Formula; Functional; Minimum distance across the interface d_min [Å]; Interface dipole Δ [eV]
D88 Ti5Si3(10-10)/cubic Li3Sb(110) interface; r2SCAN+rVV10; 2.51; -0.125
hexagonal YCu5(10-10)/tetragonal SnO2(101) interface, coincidence cell 2; r2SCAN+rVV10; 2.02; -1.83
tetragonal GeO2(100)/cubic AlP(100) interface; r2SCAN+rVV10; 1.67; -0.576
Fm-3m LaBi(100) on Fm-3m K2O(110); r2SCAN+rVV10; 2.17; 2.71